the Sc-Os-Ga compound ScOsGa2 (Pm-3m) was studied in r2SCAN, where its formation energy equals -0.31 eV per atom.

LiAuSe4 (lithium gold selenide) (P21/m) was studied in r2SCAN+rVV10, where its formation energy equals -0.39 eV per atom.

Within LAK, Na4LiAl2P (sodium lithium aluminum phosphide) (P-6m2) is found to have a formation energy of -0.26 eV per atom.

SmPtGe (samarium platinum germanide) (Imm2) was studied in PBE, where its formation energy equals -1.09 eV per atom.

Within r2SCAN+rVV10, Cu3O4 (P21/c) is found to have a formation energy of -0.71 eV per atom.

Cs2ScInF6 (Fm-3m) was studied in r2SCAN, where its formation energy equals -3.30 eV per atom.

NiMn2(BO3)2 (P21212) was studied in r2SCAN+U, where its formation energy equals -2.19 eV per atom.

Within r2SCAN, Na2Li3Si2H13 (P-1) is found to have a formation energy of -0.14 eV per atom.

Within r2SCAN+U+rVV10, Mn4AsBr5 (I41/a) is found to have a formation energy of -0.89 eV per atom.

TlLa2MnS5 (thallium lanthanum manganese sulfide) (I4/mcm) was studied in r2SCAN, where its formation energy equals -1.66 eV per atom.

Within PBE0, ordered CsMg0.5Cd0.5H3 (Fm-3m) is found to have a formation energy of -0.12 eV per atom.

K2LiAgF6 (potassium lithium silver fluoride) (Fm-3m) was studied in r2SCAN, where its formation energy equals -2.39 eV per atom.